At the r²SCAN+rVV10 level, a free-standing (11-20) film of 10 cation layers cut from wurtzite (P63mc) GaN (with 3 H2O taken up on each face per 29 Å² cell) (remark: not checked against measurements; some molecules are loosely bound and turn easily; sensitive to the arrangement of H) shows an average bond length d of NH with 3 cation neighbors on the higher-vacuum-level side of 1.95 Å, a ⟨q_Bader⟩ for NH coordinated by 3 cations on the higher-E_vac surface of -1.05 e, a mean Bader charge of NH3 bound to no cations (at the face with the higher vacuum level) of 0.05 e, an average M–O_3c bond length at the higher-vacuum-level surface of 1.89 Å, a mean Bader charge on O atoms coordinated to 3 cations on the higher-vacuum-level face of -1.31 e and a ⟨d(OH–cation)⟩ for OH bound to 1 cation (higher-vacuum-level surface) of 1.81 Å.

At the r²SCAN+rVV10 level, a free-standing (110) film of 8 cation layers cut from monoclinic (P21/c) Hf0.5Zr0.5O2 (Hf and Zr in alternate planes, with 3 × (O replaced by NH) on each face per 38 Å² cell) (remark: not checked against measurements) shows a mean d(M–NH) for surface NH bonded to 3 cations of 2.23 Å, an average Bader charge on surface NH groups coordinated to 3 metal atoms of -1.21 e, a mean d(M–NH2) for surface NH2 bonded to 2 cations of 2.31 Å, an average Bader charge on surface NH2 groups coordinated to 2 metal atoms of -0.65 e, a mean surface M–(μ_3-O) bond distance of 2.13 Å and a ⟨q_Bader⟩ of surface O_3c of -1.33 e.

At the r²SCAN+rVV10 level, a substrate-free HfO2 film with a thickness of 8 cation layers, cut parallel to the (011) plane of the polar Pca21 crystal (polar axis [001], NH occupying surface O sites at a coverage of 3 per 37 Å² on each face) (remark: not checked against measurements) shows an avg. NH–cation bond length (CN 3, positive polar face) of 2.25 Å, a Bader charge averaged over NH species bonded to 3 cations at the surface with positive bound charge of -1.22 e, an avg. NH2–cation bond length (CN 2, positive polar face) of 2.36 Å, a Bader charge averaged over NH2 species bonded to 2 cations at the surface with positive bound charge of -0.66 e, a mean d(M–O_3c) at the P⁺ surface of 2.13 Å and a mean Bader charge qB of μ_3-O at the surface on the positive side of the polarization of -1.34 e.

At the r²SCAN+rVV10 level, a free-standing (10-10) film of 6 cation layers cut from wurtzite (P63mc) ZnO (2×1 cell, with 2 × (O replaced by NH) on each face per 34 Å² cell) (remark: not checked against measurements) shows a mean d(M–NH) for surface NH bonded to 3 cations of 1.93 Å, an average Bader charge on surface NH groups coordinated to 3 metal atoms of -1.04 e, a mean surface M–(μ_4-O) bond distance of 1.95 Å and a ⟨q_Bader⟩ of surface O_4c of -1.26 e.

According to r²SCAN+rVV10, a free-standing (110) film of 10 cation layers cut from zinc blende (F-43m) AlN (indexed on a 4.4 × 4.4 × 4.4 Å cell, 2×2 cell, with 5 H2O taken up on each face per 54 Å² cell) (remark: not checked against measurements) has a mean d(M–NH) for surface NH bonded to 3 cations of 1.88 Å, an average Bader charge on surface NH groups coordinated to 3 metal atoms of -1.62 e, a mean NH2–cation bond distance for surface NH2 with 1 cation neighbour of 1.81 Å, a ⟨q_Bader⟩ of μ_1-NH2 at the surface of -0.78 e, a mean NH3–cation bond distance for surface NH3 with 1 cation neighbour of 2.03 Å and a ⟨q_Bader⟩ of μ_1-NH3 at the surface of 0.01 e.

According to r²SCAN+rVV10, a substrate-free ZrO2 film with a thickness of 8 cation layers, cut parallel to the (011) plane of the polar Pca21 crystal (polar axis [001], NH occupying surface O sites at a coverage of 3 per 38 Å² on each face) (remark: not checked against measurements; it may have no barrier to the lower form; only metastable) has an average cation–NH bond length for 3-fold coordinated NH on the negative polar surface of 2.28 Å, a mean q_Bader of NH bound to 3 cations (P− surface) of -1.20 e, an average cation–NH2 bond length for 2-fold coordinated NH2 on the negative polar surface of 2.35 Å, a mean q_Bader of NH2 bound to 2 cations (P− surface) of -0.66 e, an average M–O_3c bond length on the negative polar face of 2.17 Å and an average Bader charge of 3-fold cation-coordinated oxygen at the negatively polarized surface of -1.33 e.